First-principles data

According to PBEsol, MoB in Cmcm (on the lattice of CrB) has a mean nearest-neighbour distance of 1.942 Å and a mean distance between the molybdenum site and the 7 closest atoms of 2.176 Å.